When MnCr2O4 (Fd-3m) is measured, the saturation moment per atom is 0.176 μB. When spinel manganese(II) chromite is calculated with r2SCAN+U+rVV10, the maximum local moment m<sub>max</sub> is 4.00 Bohr magnetons, the saturation magnetic polarisation J<sub>s</sub> is 0.16 T and the energy of the lowest non-ferromagnetic order relative to the ferromagnetic state is -27 meV per magnetic atom.

We ran r2SCAN on monoclinic Gd<sub>3</sub>LuO<sub>36</sub>Ta<sub>12</sub> (Cm, No. 8) (remark: the magnetic order is undecided) and found that its maximum local moment m<sub>max</sub> is 6.89 Bohr magnetons, its saturation magnetic polarisation J<sub>s</sub> is 0.13 T and its energy of the lowest non-ferromagnetic order relative to the ferromagnetic state is 0.0 meV per magnetic atom.

When Ni5ZrO4(BO3)2 (Pnma) is calculated with r2SCAN+U, the maximum local moment m<sub>max</sub> is 1.70 Bohr magnetons, the saturation magnetic polarisation J<sub>s</sub> is 0.00 T and the energy of the lowest non-ferromagnetic order relative to the ferromagnetic state is -16 meV per magnetic atom.

We ran r2SCAN on La3CoO7 (Cmcm) and found that its maximum local moment m<sub>max</sub> is 1.37 Bohr magnetons, its saturation magnetic polarisation J<sub>s</sub> is 0.15 T and its energy of the lowest non-ferromagnetic order relative to the ferromagnetic state is 2 meV per magnetic atom.

We ran r2SCAN+rVV10 on VIn15Sb8P8 (C2) and found that its maximum local moment m<sub>max</sub> is 1.82 Bohr magnetons, its saturation magnetic polarisation J<sub>s</sub> is 0.00 T and its energy of the lowest non-ferromagnetic order relative to the ferromagnetic state is -1 meV per magnetic atom.

When Er2FeIr3 (P63/mmc) is calculated with r2SCAN (remark: 4f moments left out), the maximum local moment m<sub>max</sub> is 3.07 Bohr magnetons, the saturation magnetic polarisation J<sub>s</sub> is 0.00 T, the Fermi-level spin polarization magnitude is 0.00 % and the energy of the lowest non-ferromagnetic order relative to the ferromagnetic state is -65 meV per magnetic atom.

We ran HSE06 on La8MgGa7O24 (P-1) and found that its maximum local moment m<sub>max</sub> is 0.11 Bohr magnetons and its saturation magnetic polarisation J<sub>s</sub> is 0.02 T.

We ran r2SCAN+rVV10 on monoclinic Bi<sub>7</sub>Sb<sub>24</sub>Se<sub>48</sub>V (Cm, No. 8) (remark: the magnetic order is undecided) and found that its maximum local moment m<sub>max</sub> is 2.01 Bohr magnetons, its saturation magnetic polarisation J<sub>s</sub> is 0.01 T and its energy of the lowest non-ferromagnetic order relative to the ferromagnetic state is 0.0 meV per magnetic atom.